Formula & System & Method & d(Zn–N) for the bond formed by the reaction [Å] & Mayer bond order of the Zn–N bond formed in the reaction \\
\hline
intermediate of the gas-phase ligand exchange Sc(N(CH3)2)3 + Zn(C2H5)2 → Sc(N(CH3)2)2(C2H5) + Zn(N(CH3)2)(C2H5) & singlet, with both the old and the new bonds & ωB97X-D3(BJ) & 2.10 & 0.38 \\